* hydroxylated α-Al2O3(0001), with 15.3 bridging OH per nm², surface O atom (bonded to 2 Al, and to B of the adsorbate; accepting an H bond from O; 0.1 Å above the adsorbate-free surface's top heavy atom) beside the adsorbed product of the step O-H* + B2H6 → O-B2H5* + H2, coverage 0.73 per nm²: r2SCAN on r2SCAN+rVV10 geometries (remark: the product may have lower forms) ground-state partial charge on O from Bader analysis -1.61 e, final-state partial charge on O from Bader analysis, including the charge of the core hole -0.94 e
* fully H-covered Si(111) (one terminal H per top Si), O atom (bonded to Ru; one of 2 alike) of intact adsorbed RuO4, coverage 0.87 per nm²: r2SCAN on r2SCAN+rVV10 geometries (remark: at best metastable, as a reacted form is lower; a bond of the surface opens; less sure, as electrons probably drifted into a level that the hole pulls down) final-state partial charge on O from Bader analysis, including the charge of the core hole -0.45 e, Bader electrons gained by the adsorbate upon core-hole creation (overestimates the charge transfer) 0.71
* bixbyite In2O3 (Ia-3), F on O's site next to interstitial F, charge 0: r2SCAN mean Bader charge per atom for 3 O atoms lying 3.1 Å from the defect center -1.28 e, Bader partial charge q on one oxygen atom lying 3.3 Å from the defect center -1.27 e, Bader partial charge q on one oxygen atom lying 3.4 Å from the defect center -1.28 e, Bader partial charge q on one indium atom lying 3.5 Å from the defect center 1.98 e, Bader partial charge q on one oxygen atom lying 3.5 Å from the defect center -1.28 e, Bader partial charge q on one oxygen atom lying 3.9 Å from the defect center -1.28 e
* hydroxylated monoclinic HfO2(-111), with 2.3 terminal OH and 2.3 bridging OH per nm², surface O atom (bonded to 3 Hf, and to Hf of the adsorbate; 1.5 Å below the adsorbate-free surface's top heavy atom) beside the adsorbed product of the step O-H* + HfCl4 → O-HfCl3* + HCl, coverage 0.76 per nm²: r2SCAN on r2SCAN+rVV10 geometries (remark: the product may have lower forms) ground-state partial charge on O from Bader analysis -1.33 e, final-state partial charge on O from Bader analysis, including the charge of the core hole -0.82 e
* α-quartz SiO2 (No. 154), substitutional C impurity at the Si site neighboring a missing O atom, charge +2, atom: O with 3 Si at 1.77 to 1.81 Å, 1.8 Å from the defect: r2SCAN ground-state q_Bader(O) -1.65 e, defect-induced change in the Bader charge on oxygen -0.03 e
* monoclinic ZrO2 (P21/c), Ga on Zr's site next to a vacancy of O, charge +1, on the O site with 3 Zr at 2.05 to 2.16 Å: r2SCAN Bader partial charge q on one oxygen atom lying 3.9 Å from the defect center -1.36 e, mean Bader charge per atom for 2 Zr atoms lying 4.0 Å from the defect center 2.67 e, Bader partial charge q on one oxygen atom lying 4.1 Å from the defect center -1.33 e, Bader partial charge q on one oxygen atom lying 4.9 Å from the defect center -1.35 e
* clean Ge(100)-p(2×2) with buckled dimers, O atom (in ClMoO2; bonded to Mo, and to Ge of the surface) of the adsorbed product of the step MoO2Cl2 → MoO2Cl* + Cl*, coverage 0.78 per nm²: r2SCAN on r2SCAN+rVV10 geometries (remark: the product may have lower forms; less sure, as electrons probably drifted into a level that the hole pulls down) final-state partial charge on O from Bader analysis, including the charge of the core hole -0.71 e, Bader electrons gained by the adsorbate upon core-hole creation (overestimates the charge transfer) 0.57
* cuprite Cu2O, H at an interstitial site, charge +1: r2SCAN Bader partial charge q on one oxygen atom lying 1.4 Å from the defect center -1.10 e, Bader partial charge q on one copper atom lying 1.4 Å from the defect center 0.45 e, Bader partial charge q on one oxygen atom lying 1.7 Å from the defect center -1.23 e, Bader partial charge q on one copper atom lying 2.6 Å from the defect center 0.57 e, mean Bader charge per atom for 2 Cu atoms lying 2.7 Å from the defect center 0.53 e, mean Bader charge per atom for 2 Cu atoms lying 3.0 Å from the defect center 0.52 e
* amorphous InGaZnO4 bearing 6.9 OH groups per square nanometer, surface O atom (bonded to H, Ga and In; 0.3 Å below the surface's top heavy atom; one of 2 alike): r2SCAN on r2SCAN+rVV10 geometries (remark: one small patch, and a learned potential made the glass; the surface is metastable, as it has a lower form) ground-state partial charge on O from Bader analysis -1.29 e, final-state partial charge on O from Bader analysis, including the charge of the core hole -0.79 e, max–min spread in initial-state O 1s chemical shifts among like atoms 0.19 eV
* BN (No. 216), O substituting for N at the (111) coherent twin boundary, a rotation twin, charge +1: r2SCAN net atomic charge of O from Bader analysis, site nearest the fault plane -1.57 e, nearest-neighbour distance of O at the site closest to the fault plane 1.646 Å, oxygen Bader net charge away from the fault (bulk-like site) -1.57 e, distance between O and its closest neighboring atom, far from the fault 1.644 Å
* ZnO(0001) (wurtzite, hydroxylated, 5.6 bridging OH/nm²), O atom (in C2H5O3Zn; bonded to O and Zn) of the adsorbed product of the step O-ZnEt* + O3 → O-Zn(OOOEt)* (earlier: ZnEt2 binds at O-H and loses Et as C2H6), coverage 0.92 per nm²: r2SCAN on r2SCAN+rVV10 geometries (remark: the slab has an unscreened polarization field; the product may have lower forms) ground-state partial charge on O from Bader analysis -0.56 e, final-state partial charge on O from Bader analysis, including the charge of the core hole -0.29 e, Bader electrons gained by the adsorbate upon core-hole creation (overestimates the charge transfer) 0.23